Simulation summary

monoclinic PaLi2S3 (C2/m) / r2SCAN / electron effective mass along an axis tilted 9 degrees from [101] 1.7 m_0 / electron effective mass along an axis tilted 7 degrees from [10−1] 4.5 m_0 / conduction-band effective mass along b 4.6 m_0
orthorhombic ZrAg2Fr2Se4 (C222) / r2SCAN+rVV10 / conduction-band effective mass along b 0.30 m_0 / electron effective mass along the a axis 0.34 m_0 / electron effective mass along c 0.45 m_0
indium β-alumina (Al11InO17) / r2SCAN / me* (∥ ab) 1.1 m_0 / electron effective mass along c 28 m_0
Rb2HgSeBr6 (I4/mmm) / r2SCAN+rVV10 / me* (∥ ab) 0.89 m_0 / electron effective mass along c 0.15 m_0
KLiReBr6 (P-31c) / r2SCAN+rVV10 / me* (∥ ab) 7.2 m_0 / electron effective mass along c 21 m_0
Sr2ScAlO5 (Cmc21) / r2SCAN / electron effective mass along the a axis 0.57 m_0 / electron effective mass along c 0.78 m_0 / conduction-band effective mass along b 2.6 m_0
triclinic WBi14O24 (P1) / r2SCAN / effective electron mass at 17° to the ab-plane normal 0.86 m_0 / electron effective mass along an axis tilted 21 degrees from [1−10] 1.1 m_0 / electron effective mass along an axis tilted 13 degrees from [110] 2.1 m_0
orthorhombic YP5O14 / r2SCAN / conduction-band effective mass along b 0.52 m_0 / electron effective mass along c 0.58 m_0 / electron effective mass along the a axis 0.60 m_0